Computed values

According to r2SCAN, a suspended (010)-oriented film, 1.58 nm in thickness, of orthorhombic TiSi₂ (titanium silicide) (space group No. 63) (11 atomic layers, both faces Si-terminated and cut 1.99 Å above the next Ti layer) (remark: this method missed its lab check on elements' work functions) has a Φ of 5.26 eV.
At the PBEsol on rescaled r²SCAN geometries level, a free-standing 1.22 nm thick (100) film of PtAl (space group P213) (10 atomic layers, both faces Al/Pt-terminated and cut 0.92 Å above the next Al/Pt layer, with 4.2 N atoms/nm² adsorbed in an ordered layer on the top face) (remark: this method missed its lab check on elements' work functions) shows an average work function of the top and bottom surfaces of 4.95 eV.
At the PBEsol on rescaled r²SCAN geometries level, a suspended (001)-oriented film, 1.79 nm in thickness, of orthorhombic PtSi (platinum silicide) (space group No. 62) (24 atomic layers, both faces Si-terminated and cut 0.66 Å above the next Pt layer) (remark: this method missed its lab check on elements' work functions) shows a Φ of 4.81 eV.
At the PBEsol on rescaled r²SCAN geometries level, a free-standing wire, 0.44 nm across and running along [101̄0], of trigonal intermetallic Pd₂Al₃ (space group No. 164) (7 atoms per repeat, as Al4Pd3) (remark: this method missed its lab check on elements' work functions; partly reconstructed from the ideal cut; run without spin, though it may be magnetic) shows a Φ of 3.82 eV.
At the rev-vdW-DF2 level, SiF-covered Ir(100) (1.19 nm² cell) (remark: a forced packing, past saturation) shows a work function at an adsorbate density of 13.4 nm⁻² of 6.05 eV and a layer-averaged Bader charge of the adsorbates at a surface density of 13.4 nm⁻² of 1.32 e.
According to r2SCAN, a free-standing wire, 1.52 nm across and running along [100], of cubic OsSi (osmium silicide) (space group No. 221) (42 atoms per repeat, as Os21Si21) (remark: this method missed its lab check on elements' work functions) has a Φ of 4.75 eV.
According to r2SCAN, a free-standing wire, 0.65 nm across and running along [0001], of trigonal Ta₂N (tantalum nitride) (space group No. 164) (12 atoms per repeat, as Ta8N4) (remark: this method missed its lab check on elements' work functions; magnetic here, unlike the bulk, perhaps spuriously) has a Φ of 3.74 eV.
According to rev-vdW-DF2, an adlayer of NH3 on Al/Cu-terminated η2-CuAl(001) (axes b < c < a) (1.23 nm² cell) has a work function at an adsorbate density of 0.8 nm⁻² of 3.44 eV, a layer-averaged Bader charge of the adsorbates at a surface density of 0.8 nm⁻² of -0.07 e, a work function at an adsorbate density of 4.1 nm⁻² of 2.15 eV, a layer-averaged Bader charge of the adsorbates at a surface density of 4.1 nm⁻² of -0.15 e, a work function at an adsorbate density of 5.7 nm⁻² of 2.21 eV and a layer-averaged Bader charge of the adsorbates at a surface density of 5.7 nm⁻² of -0.20 e.
According to rev-vdW-DF2, C adlayer on the Al-terminated Ni₂Al₃(101̄1) surface (1.21 nm² cell) (remark: lies above a mixture of thinner and denser layers in rev-vdW-DF2) has a work function at an adsorbate density of 5.0 nm⁻² of 4.91 eV and a layer-averaged Bader charge of the adsorbates at a surface density of 5.0 nm⁻² of -2.73 e.
At the rev-vdW-DF2 level, RuAl(110) (Al/Ru termination) with an N,N'-dimethylacetamidinate adlayer (1.01 nm² cell, Me-amd: N,N'-dimethylacetamidinate) (remark: the surface itself rearranges; at best metastable in rev-vdW-DF2; a forced packing, past saturation) shows a work function at an adsorbate density of 4.9 nm⁻² of 3.02 eV and a layer-averaged Bader charge of the adsorbates at a surface density of 4.9 nm⁻² of -0.63 e.
At the PBEsol on rescaled r²SCAN geometries level, a free-standing 1.7 nm thick (010) film of HfSi2 (space group Cmcm) (11 atomic layers, both faces Si-terminated and cut 2.10 Å above the next Hf layer) (remark: this method missed its lab check on elements' work functions) shows a Φ of 5.28 eV.
At the RPBE on rescaled PBEsol geometries level, a free-standing 1.73 nm thick (100) film of Ni (space group Fm-3m) (10 atomic layers) (remark: this method missed its lab check on elements' work functions) shows a Φ of 4.72 eV.
According to r2SCAN, a free-standing 1.41 nm thick (112) film of Al3Hf (space group I4/mmm) (D022 structure, 6 atomic layers) (remark: this method missed its lab check on elements' work functions) has a Φ of 3.99 eV.
According to r2SCAN, a suspended (001)-oriented film, 1.75 nm in thickness, of orthorhombic TiSi (titanium silicide) (space group No. 62) (28 atomic layers, both faces Si/Ti-terminated and cut 1.13 Å above the next Si/Ti layer) (remark: this method missed its lab check on elements' work functions) has a Φ of 3.90 eV.
At the rev-vdW-DF2 level, an adlayer of CH₃CH(CH₂)CH₃ on Al/Cu-terminated θ-CuAl₂(101) (1.41 nm² cell) shows a work function at an adsorbate density of 0.7 nm⁻² of 4.45 eV, a layer-averaged Bader charge of the adsorbates at a surface density of 0.7 nm⁻² of -0.68 e, a work function at an adsorbate density of 1.4 nm⁻² of 4.33 eV, a layer-averaged Bader charge of the adsorbates at a surface density of 1.4 nm⁻² of -0.68 e, a work function at an adsorbate density of 2.1 nm⁻² of 4.20 eV and a layer-averaged Bader charge of the adsorbates at a surface density of 2.1 nm⁻² of -0.68 e.
According to rev-vdW-DF2, an adlayer of atomic Ni on Ni/Si-terminated NiSi(010) (axes b < a < c) (1.16 nm² cell) (remark: the surface itself rearranges; at best metastable in rev-vdW-DF2; lies above a mixture of thinner and denser layers in rev-vdW-DF2) has a work function at an adsorbate density of 10.4 nm⁻² of 4.83 eV and a layer-averaged Bader charge of the adsorbates at a surface density of 10.4 nm⁻² of -0.24 e.